Calculated properties

At the HSE06 level, a silver interstitial defect (Ag_i) in GeSi3 in P-4m2 (alloy with ordered site occupancies) (remark: a lower state may be missing; this method missed its lab check) shows a max. stable charge state q of 1 e and a lowest charge state that is stable of 0.00 e.

According to dielectric-dependent range-separated hybrid r2SCAN, Cl substituting for S in free-standing monolayer 1T-PtS2 has an upper limit of the stable charge-state range of 1 e and a stable charge state, min. of -1 e.

According to r2SCAN with HSE06 band edges, a ruthenium interstitial defect (Ru_i) in alpha-BeO (remark: a lower state may be missing; a charge may not be stable; a further charge may be stable; the carriers may be the host's own) has a max. stable charge state q of 5 e.

At the DD-RSH-CAM level, a titanium atom occupying a gallium lattice site (Ti_Ga) in corundum-type Ga2O3 (remark: a further charge may be stable; this method missed its lab check) shows a max. stable charge state q of 1 e and a lowest charge state that is stable of 0.00 e.

At the HSE06 level, a fluorine interstitial defect (F_i) in cubic Sc2O3 in Ia-3 (remark: a lower state may be missing; the guest may have taken a host atom's site; this method missed its lab check) shows a max. stable charge state q of 3 e.

At the r2SCAN+rVV10 with HSE06 band edges level, Mg on As's site in As2Se3 in C2/m (on the 4i site with 6 Se neighbours at a mean 2.68 Å) (remark: this method missed its lab check) shows a max. stable charge state q of 0.00 e and a lowest charge state that is stable of -1 e.

According to r2SCAN+rVV10 with HSE06 band edges, a hydrogen atom occupying a selenium lattice site (H_Se) in wurtzite CdSe (remark: this method missed its lab check) has a max. stable charge state q of 1 e and a lowest charge state that is stable of 0.00 e.

According to HSE06, interstitial Cu in Dy2O3 in Ia-3 (remark: a lower state may be missing; the carriers may be the host's own; a charge may not be stable; a further charge may be stable; this method missed its lab check) has a max. stable charge state q of 3 e.

According to HSE06, interstitial Mo in In4AsP3 in P-43m (an ordered alloy) (remark: a lower state may be missing; a charge may not be stable; this method missed its lab check) has a max. stable charge state q of 4 e.

According to DD-RSH-CAM, a cadmium atom occupying a gallium lattice site (Cd_Ga) in GaAl7N8 in Cm (alloy with ordered site occupancies) (remark: a lower state may be missing; a further charge may be stable; this method missed its lab check) has a max. stable charge state q of 1 e and a lowest charge state that is stable of -1 e.

According to HSE06, a lanthanum atom occupying a zirconium lattice site (La_Zr) in monoclinic ZrO2 in P21/c (remark: not checked against measurements) has a max. stable charge state q of 1 e and a lowest charge state that is stable of -1 e.

According to HSE06, interstitial Ru in In3AlAs4 in P-43m (an ordered alloy) (remark: a lower state may be missing; a charge may not be stable; this method missed its lab check) has a max. stable charge state q of 2 e.

According to DD-RSH-CAM, a molybdenum interstitial defect (Mo_i) in Ge (remark: a lower state may be missing; this method missed its lab check) has a max. stable charge state q of 1 e and a lowest charge state that is stable of 0.00 e.

At the r2SCAN with HSE06 band edges level, interstitial Fe in FeSi-type RuSi in P213 (remark: a lower state may be missing; a further charge may be stable; this method missed its lab check) shows a max. stable charge state q of 2 e.

At the r2SCAN with HSE06 band edges level, a boron interstitial defect (B_i) in MgO (remark: a lower state may be missing; a further charge may be stable) shows a max. stable charge state q of 3 e and a lowest charge state that is stable of -1 e.

According to DD-RSH-CAM, a sodium atom occupying an antimony lattice site (Na_Sb) in orthorhombic Sb2Se3 (Wyckoff position 4c, coordinated by 6 Se at an average distance of 2.95 Å) (remark: a further charge may be stable) has a max. stable charge state q of 0.00 e and a lowest charge state that is stable of -2 e.

At the r2SCAN with HSE06 band edges level, a sodium atom occupying a cadmium lattice site (Na_Cd) in zinc blende CdS (remark: this method missed its lab check) shows a max. stable charge state q of 1 e and a lowest charge state that is stable of -1 e.

At the DD-RSH-CAM level, a bismuth atom occupying a zirconium lattice site (Bi_Zr) in ZrSiO4 in I41/amd (remark: this method missed its lab check) shows a max. stable charge state q of 1 e and a lowest charge state that is stable of -1 e.

At the HSE06 level, a magnesium interstitial defect (Mg_i) in GaSb (remark: a lower state may be missing; a further charge may be stable; this method missed its lab check) shows a max. stable charge state q of 2 e and a lowest charge state that is stable of 0.00 e.

At the HSE06 level, H on O's site in rutile SnO2 in P42/mnm (remark: a further charge may be stable; this method missed its lab check) shows a max. stable charge state q of 1 e and a lowest charge state that is stable of 0.00 e.

At the DD-RSH-CAM level, Nb on Ti's site in tetragonal BaTiO3 in P4mm (remark: the perfect host is probably unstable at 0 K; a further charge may be stable; this method missed its lab check) shows a max. stable charge state q of 1 e and a lowest charge state that is stable of 0.00 e.

At the DD-RSH-CAM level, a phosphorus atom occupying a tellurium lattice site (P_Te) in alpha-TeO2 (remark: this method missed its lab check) shows a max. stable charge state q of 1 e and a lowest charge state that is stable of -1 e.

According to DD-RSH-CAM, a sulfur atom occupying an oxygen lattice site (S_O) in sapphire (Al2O3) (remark: a further charge may be stable) has a max. stable charge state q of 4 e and a lowest charge state that is stable of 0.00 e.

According to HSE06, a phosphorus substitutional (P_C) in cubic diamond (C) (remark: a further charge may be stable; this method missed its lab check) has a max. stable charge state q of 1 e and a lowest charge state that is stable of 0.00 e.